DFT results

According to B3LYP-D4/C-PCM, the aqueous Ga(OH)2(H2O)-OGa(OH)2(H2O) + HBr reaction (Ga–O cleavage, Ga2O3 cluster model) (pathway with the new ligand coordinating to the metal first, 3 additional explicit waters, preformed etchant complex at 1 mol/L) (remark: this method missed its lab check; the metal has fewer neighbors than in many solids, so may react far more easily than its film; the metal may hold too few waters; ωB97M-V's barriers on metals are below measured ones; forms with a further bridge, which can be much lower, were left out) has a Gibbs free energy increase at 25 °C between the two points that define the ωB97M-V barrier of 43.2 kJ mol⁻¹.
According to B3LYP-D4/C-PCM, the aqueous oxidation of the Si-Si bond of Si(OH)-Si at a corner of a ten-atom cage cut from silicon and capped with H, as on a (111) face (a cluster model of silicon) by H2O2 (explicit solvation by 3 extra waters, 1 molar etchant, oxidation in more than one elementary step) (remark: this method missed its lab check) has a Gibbs free energy increase at 25 °C between the two points that define the ωB97M-V barrier of 92.5 kJ mol⁻¹.
At the B3LYP-D4/C-PCM level, the aqueous Ga(OH)2(H2O)-NH2 + HF reaction (Ga–N cleavage, GaN cluster model) (microsolvated by 3 extra waters, 1 mol/L etchant, metal binds the entering ligand first) (remark: this method missed its lab check; the metal has fewer neighbors than in many solids, so may react far more easily than its film; the metal may hold too few waters; ωB97M-V's barriers on metals are below measured ones) shows a Gibbs free energy increase at 25 °C between the two points that define the ωB97M-V barrier of 46.9 kJ mol⁻¹.
At the B3LYP-D4/C-PCM level, the aqueous cleavage of the Si-O bond of Si(CH3)3-OSi(OH)3 (a cluster model of a silylated oxide or low-k film) by water (helped by HF) (3 further explicit waters, etchant at 1 mol/L, direct path with no adduct) (remark: this method missed its lab check) shows a Gibbs free energy increase at 25 °C between the two points that define the ωB97M-V barrier of 110.6 kJ mol⁻¹.
According to B3LYP-D4/C-PCM, aqueous-phase Si–N bond cleavage by H2O in the silicon nitride model cluster Si(NH2)2F-NHSiH3 (associative mechanism, in pure water, 6 extra water molecules treated explicitly) (remark: this method missed its lab check; ωB97M-V's Si-N barriers are far below those from measured etch rates) has a Gibbs free energy increase at 25 °C between the two points that define the ωB97M-V barrier of 53.7 kJ mol⁻¹.
At the B3LYP-D4/C-PCM level, the aqueous cleavage of the Si-C bond of SiF-CH2 at a corner of the cage Si4(CH2)6, whose other corners bear H (a cluster model of SiC) by HF2⁻ (3 additional explicit H₂O, etchant at 1 mol L⁻¹, associative reaction path) (remark: this method missed its lab check) shows a Gibbs free energy increase at 25 °C between the two points that define the ωB97M-V barrier of 185.8 kJ mol⁻¹.
According to B3LYP-D4/C-PCM, silicon–nitrogen bond rupture by H2O in a cluster model of polysilazane or hydrogen-rich nitride, SiH3-NHSiH3, with assistance from H3PO4(aq) (3 additional explicit H₂O, etchant at 1 mol L⁻¹, associative reaction path) (remark: this method missed its lab check; ωB97M-V's Si-N barriers are far below those from measured etch rates) has a Gibbs free energy increase at 25 °C between the two points that define the ωB97M-V barrier of 50.9 kJ mol⁻¹.
At the B3LYP-D4/C-PCM level, Mo-O bond breaking by HF(aq) plus H3O⁺(aq) in MoO3 modeled as a MoO2(OH)-OMoO2OH cluster (pathway with the new ligand coordinating to the metal first, 3 additional explicit waters, preformed etchant complex at 1 mol/L) (remark: this method missed its lab check; rough, as its top isn't a saddle; B3LYP-D4 and ωB97M-V disagree, so the saddle may be misplaced; the metal has fewer neighbors than in many solids, so may react far more easily than its film; the metal may hold too few waters; ωB97M-V's barriers on metals are below measured ones; forms with a further bridge, which can be much lower, were left out) shows a Gibbs free energy increase at 25 °C between the two points that define the ωB97M-V barrier of 1.8 kJ mol⁻¹.
According to B3LYP-D4/C-PCM, the cleavage of the Ge–O bond by HF in water for the Ge(OH)2F-OSiH3 cluster model of oxidized SiGe (3 additional explicit H₂O, etchant at 1 mol L⁻¹, associative reaction path) (remark: this method missed its lab check) has a Gibbs free energy increase at 25 °C between the two points that define the ωB97M-V barrier of 22.0 kJ mol⁻¹.
At the B3LYP-D4/C-PCM level, the aqueous cleavage of the Ga-N bond of [Ga(OH)3-NH2]⁻ (a cluster model of GaN in an alkali) by water (3 further explicit waters, in pure water, hydrolysis) (remark: this method missed its lab check; the metal has fewer neighbors than in many solids, so may react far more easily than its film; the metal may hold too few waters; ωB97M-V's barriers on metals are below measured ones) shows a Gibbs free energy increase at 25 °C between the two points that define the ωB97M-V barrier of 4.6 kJ mol⁻¹.
According to B3LYP-D4/C-PCM, the aqueous etch step in which water breaks the Si-H bond of SiGe (modeled as the cluster Si(GeH3)2(OH)-H) (associative mechanism, in pure water, 3 extra water molecules treated explicitly) (remark: this method missed its lab check) has a Gibbs free energy increase at 25 °C between the two points that define the ωB97M-V barrier of 111.6 kJ mol⁻¹.
At the B3LYP-D4/C-PCM level, Si-N bond breaking by 2 HF (aqueous, Si3N4 cluster model Si(OH)3-N(SiH3)2) (3 additional explicit water molecules, 1 M preassociated etchant, associative pathway) (remark: this method missed its lab check; ωB97M-V's Si-N barriers are far below those from measured etch rates) shows a Gibbs free energy increase at 25 °C between the two points that define the ωB97M-V barrier of 65.3 kJ mol⁻¹.
At the B3LYP-D4/C-PCM level, the aqueous-phase reaction Si(SiH3)(SnH3)(OH)-SiH3 + F⁻ (Si–Si cleavage, SiGeSn cluster model) (3 additional explicit H₂O, etchant at 1 mol L⁻¹, associative reaction path) (remark: this method missed its lab check) shows a Gibbs free energy increase at 25 °C between the two points that define the ωB97M-V barrier of 93.2 kJ mol⁻¹.
According to B3LYP-D4/C-PCM, Zr-O bond breaking by HF(aq) plus H3O⁺(aq) in ZrO2 modeled as a ZrF3-OZr(OH)3 cluster (pathway with the new ligand coordinating to the metal first, 3 additional explicit waters, preformed etchant complex at 1 mol/L) (remark: this method missed its lab check; the metal has fewer neighbors than in many solids, so may react far more easily than its film; the metal may hold too few waters; ωB97M-V's barriers on metals are below measured ones; forms with a further bridge, which can be much lower, were left out) has a Gibbs free energy increase at 25 °C between the two points that define the ωB97M-V barrier of 55.2 kJ mol⁻¹.
At the B3LYP-D4/C-PCM level, the aqueous cleavage of the Si-H bond of Si(GeH3)3-H (a cluster model of SiGe) by HF (3 further explicit waters, etchant at 1 mol/L, associative path) (remark: this method missed its lab check) shows a Gibbs free energy increase at 25 °C between the two points that define the ωB97M-V barrier of 98.6 kJ mol⁻¹.
At the B3LYP-D4/C-PCM level, the scission by aqueous OH⁻ of the Zr–N bond in a Zr(OH)3-NHZr(OH)3 cluster modeling the oxidized surface of zirconium nitride (hydrolysis in 1 M etchant with 3 extra explicit solvent waters) (remark: this method missed its lab check; rough, as its top isn't a saddle; the metal has fewer neighbors than in many solids, so may react far more easily than its film; the metal may hold too few waters; ωB97M-V's barriers on metals are below measured ones; forms with a further bridge, which can be much lower, were left out) shows a Gibbs free energy increase at 25 °C between the two points that define the ωB97M-V barrier of 38.8 kJ mol⁻¹.
According to B3LYP-D4/C-PCM, the aqueous oxidation of the Si-H bond of SiH-H on an edge of a ten-atom cage cut from silicon and capped with H, as on a (100) face (a cluster model of silicon) by peracetic acid (explicit solvation by 3 extra waters, 1 molar etchant, oxidation in more than one elementary step) (remark: this method missed its lab check) has a Gibbs free energy increase at 25 °C between the two points that define the ωB97M-V barrier of 125.8 kJ mol⁻¹.
According to B3LYP-D4/C-PCM, Si-O bond breaking by F⁻(aq) in SiO2 modeled as a Si(OH)3-OSiH3 cluster (1 further explicit water, etchant at 1 mol/L, associative path) (remark: this method missed its lab check; with so few waters the separated reactants lie too high, so the etchant seems too reactive) has a Gibbs free energy increase at 25 °C between the two points that define the ωB97M-V barrier of 33.9 kJ mol⁻¹.
According to B3LYP-D4/C-PCM, the aqueous oxidation of the Si-H bond of SiF3-H by HO2⁻ (3 further explicit waters, etchant at 1 mol/L, multistep oxidation) (remark: this method missed its lab check) has a Gibbs free energy increase at 25 °C between the two points that define the ωB97M-V barrier of 65.0 kJ mol⁻¹.
According to B3LYP-D4/C-PCM, the aqueous cleavage of the In-O bond of In(OH)2(H2O)-OSn(OH)3 (a cluster model of an oxide of In, Ga, Zn or Sn, such as IGZO or ITO) by OH⁻ (hydrolysis in 1 M etchant with 3 extra explicit solvent waters) (remark: this method missed its lab check; the metal has fewer neighbors than in many solids, so may react far more easily than its film; the metal may hold too few waters; ωB97M-V's barriers on metals are below measured ones; forms with a further bridge, which can be much lower, were left out) has a Gibbs free energy increase at 25 °C between the two points that define the ωB97M-V barrier of 36.9 kJ mol⁻¹.
At the B3LYP-D4/C-PCM level, the SiHF2-GeH3 + HO2⁻ reaction in aqueous solution (Si–Ge bond oxidation, SiGe cluster model) (explicit solvation by 3 extra waters, 1 molar etchant, oxidation in more than one elementary step) (remark: this method missed its lab check; ωB97M-V's barriers for Ge and SiGe are far above those from measured etch rates) shows a Gibbs free energy increase at 25 °C between the two points that define the ωB97M-V barrier of 24.3 kJ mol⁻¹.
At the B3LYP-D4/C-PCM level, the HF2⁻-induced cleavage in water of the Si-Si bond in the Si(OH)-Si dimer of a silicon cluster model (a nine-atom Si(100) cage plus H caps) (3 additional explicit H₂O, etchant at 1 mol L⁻¹, associative reaction path) (remark: this method missed its lab check) shows a Gibbs free energy increase at 25 °C between the two points that define the ωB97M-V barrier of 59.3 kJ mol⁻¹.
At the B3LYP-D4/C-PCM level, hydrolysis of the Ge–O bond of Ge(OH)3-OSiH3 (a cluster model of SiGe oxide) in aqueous solution (associative mechanism, in pure water, 3 extra water molecules treated explicitly) (remark: this method missed its lab check) shows a Gibbs free energy increase at 25 °C between the two points that define the ωB97M-V barrier of 48.0 kJ mol⁻¹.
According to B3LYP-D4/C-PCM, the aqueous cleavage of the Si-N bond of Si(OH)3-NHBH2 (a cluster model of SiBN) by HF2⁻ (3 further explicit waters, etchant at 1 mol/L, associative path) (remark: this method missed its lab check; ωB97M-V's Si-N barriers are far below those from measured etch rates) has a Gibbs free energy increase at 25 °C between the two points that define the ωB97M-V barrier of 82.7 kJ mol⁻¹.